First-principles data

| compound | symmetry | system | method | remark | result |
|---|---|---|---|---|---|
| LuSi (lutetium monosilicide) | Cmcm | point defect Lu_i | PBEsol + transition-state theory with r²SCAN vibrations | the same calculation in r2SCAN missed its lab check on diffusion in compounds; its lowest form is Lu on Si's site plus Si interstitial | log10 of the defect's own diffusion coefficient in cm²/s at 300 °C (along b) -15.2 |
| PtAl | P213 | point defect Al_Pt | PBEsol + dilute-defect thermodynamics with r²SCAN vibrations | not checked against measurements | log10 of the equilibrium concentration per lattice site at 400 °C (stoichiometric crystal) -15.1; log10 of the equilibrium concentration per lattice site at 400 °C (0.2 at.% excess Al) -2.7; log10 of the equilibrium concentration per lattice site at 400 °C (0.2 at.% excess Pt) -23.7 |
| NH3* → NH2* + H* on Mo(110) precovered with 12.5 CO/nm² | - | periodic surface cell of 1.12 square nanometres | r²SCAN+rVV10//rev-vdW-DF2 | not checked against measurements; the products may have a lower form, or attract | reaction energy (each species adsorbed separately) 0.22 eV |
| gaseous PFBr2⁺ | - | doublet, cation of: dibromofluorophosphine | ωB97X-D3(BJ) | - | zero-point energy 0.162 eV |
| gas-phase dissociative electron attachment e⁻ + AsH(NHMe)2 → As(NHMe)2 + H⁻ | - | - | PBE0-D3(BJ)//ωB97X-D3(BJ) | not checked against measurements | thermochemical threshold energy at 0 K 2.24 eV |
| LaNi9Si2 | I41/amd | r2SCAN structure | r²SCAN + Boltzmann transport with a constant mean free path | not checked against measurements | transverse orbital magnetoresistance Δρ/ρ (averaged over three axes, with field times mean free path at 100 T nm) 3.2 %; transverse orbital magnetoresistance Δρ/ρ (averaged over three axes, with field times mean free path at 1000 T nm) 64 %; longitudinal orbital magnetoresistance Δρ/ρ (averaged over three axes, with field times mean free path at 100 T nm) 1.2 %; longitudinal orbital magnetoresistance Δρ/ρ (averaged over three axes, with field times mean free path at 1000 T nm) 17 % |
| hydroxylated (0001) surface of α-Al2O3 with a bridging OH density of 15.3 nm⁻² | - | surface Al atom (bonded to 5 O; 1.4 Å below the adsorbate-free surface's top heavy atom) beside intact adsorbed WF6, adsorption density 0.73 nm⁻² | r²SCAN+rVV10 | a bond of the surface opens | shortest bond length Al-O 1.79 Å; longest bond length Al-O 1.89 Å |
| gas-phase dissociative electron attachment e⁻ + GaMe(hfac) → Ga(hfac)⁻ + CH3 | - | hfac: hexafluoroacetylacetonato | PBE0-D3(BJ)//ωB97X-D3(BJ) | not checked against measurements | thermochemical threshold energy at 0 K -0.41 eV |